- RhNi2Te6(11-20) slab in No. 162, 10.1 Å film: PBEsol surface energy γ 0.7 J m-2
- SnIrPtO6 in No. 8: LDA (remark: doubtful) E_f -1.2 eV/atom
- TaWSi in No. 62: WC DOS within ~0.4 eV of EF 0.598 states/eV per atom
- Ta11CdS24 in No. 189: rVV10 DOS within ~0.4 eV of EF 0.491 states/eV per atom
- Ge2BiSb3Te8 in Pm: optB88-vdW (remark: doubtful) effective mass of electrons 0.19 m₀
- RuRh8(100) slab in No. 139, 16.0 Å film: r2SCAN work function 4.5 eV
- LiNbIrAl in F-43m, neutral Li-on-Ir antisite, 32-atom cell: r2SCAN average outward relaxation of the first-neighbor shell around the defect -0.027 Å, maximum host-atom displacement 0.042 Å
- Mg2Cd3Se2Te3(010) slab in No. 44, 8.9 Å film: r²SCAN+rVV10 (remark: doubtful: it includes the strain energy of another functional's geometry) surface energy γ 0.4 J m-2
- Al2SiTe in I-42d, (110) surface, 18.9 Å film: mBEEF electron affinity 4.4 eV
- Sc2HfGa5 in No. 107, neutral vacant scandium site (Va(Sc)), 64-atom cell, from the pure elements: HSE06 (remark: doubtful: it includes the strain energy of another functional's geometry) energy of formation 2.3 eV
- MgAc2O4 in I4/mmm: SOGGA one-third of the trace of the high-frequency dielectric tensor 4.697, n∞ (orientational average) 2.167, ne − no 0.051
- Ni2B(311) slab in No. 225, 8.7 Å film: OFR2 work function 4.5 eV